stibnite Sb2S3, -1.5% [001] uniaxial strain by rev-vdW-DF2 -> harmonic average of the effective mass of holes over crystal directions 0.790 m₀, total energy per atom referenced to zero strain 0.831 meV per atom, σ_uniaxial (tensile > 0) -0.719 GPa
C2H4N2S2 (P21/c), at 3 GPa by rVV10 (remark: doubtful) -> harmonic average of the effective mass of holes over crystal directions 2.200 m₀
Y2CdS4 (Fd-3m), at the lattice parameters of Sc2CdS4 by revTPSS -> harmonic average of the effective mass of holes over crystal directions 0.480 m₀
NiAs-type MgTe (P63/mmc), ε = +2% along [11-20], all other strain components zero by MN12-L -> harmonic average of the effective mass of holes over crystal directions 0.404 m₀
C4H5IN2O (P-1), -4.5% biaxial strain parallel to (010) by rVV10 -> harmonic average of the effective mass of holes over crystal directions 2.615 m₀, total energy per atom referenced to zero strain 5.441 meV per atom, half-trace of the in-plane stress tensor (compression negative) -1.807 GPa
LaH2Br (R-3m) by PBEsol+D3(BJ) -> harmonic average of the effective mass of holes over crystal directions 0.413 m₀, Hill-averaged shear modulus GH 27.61 GPa, VRH Young's modulus 68.44 GPa, C11 116.6 GPa, C12 33.57 GPa
CuAu-type In0.5Ga0.5P by r2SCAN -> harmonic average of the effective mass of holes over crystal directions 0.201 m₀
C4H6N4O3Se2 (P-1) by HSE06+D3(BJ) (remark: doubtful) -> harmonic average of the effective mass of holes over crystal directions 5.024 m₀
Cs2SF2Br4 (I4/mmm) by r2SCAN -> harmonic average of the effective mass of holes over crystal directions 1.376 m₀
CH7N7O4 (Pc), +2.4% biaxial strain parallel to (001) by rVV10 (remark: doubtful) -> harmonic average of the effective mass of holes over crystal directions 4.882 m₀
ordered Ga0.4Al0.6As0.2Sb0.8 (Cm), ε = +2% along [010], all other strain components zero by r2SCAN -> harmonic average of the effective mass of holes over crystal directions 0.172 m₀, total energy per atom referenced to zero strain 3.591 meV per atom, σ_uniaxial (tensile > 0) 2.065 GPa
YGa5AlN7 (R3m) by PBEsol -> harmonic average of the effective mass of holes over crystal directions 1.115 m₀
C6Cl4O2 (P21/c) by r2SCAN+D3(BJ) (remark: doubtful) -> harmonic average of the effective mass of holes over crystal directions 2.656 m₀
ordered Hg0.2Mg0.8Se0.4Te0.6 (R3m), +1.6% [11-20] uniaxial strain by r2SCAN -> harmonic average of the effective mass of holes over crystal directions 0.290 m₀, total energy per atom referenced to zero strain 1.010 meV per atom, σ_uniaxial (tensile > 0) 0.654 GPa
CsB3S5 (P1), -3% [100] uniaxial strain by r2SCAN (remark: doubtful) -> harmonic average of the effective mass of holes over crystal directions 1.812 m₀
Li2SiSeO6 (R3) by mBEEF -> harmonic average of the effective mass of holes over crystal directions 3.094 m₀